First-principles data

At the SCAN+rVV10 level, Li2Ba2BiAs (P-6m2) shows a calculated E_gap of 0.9 eV.
At the optPBE-vdW level, LaZn2Al2 (P4/mmm) shows a density of states N(E) averaged over approximately EF ± 0.2 eV of 0.296 states/eV per atom.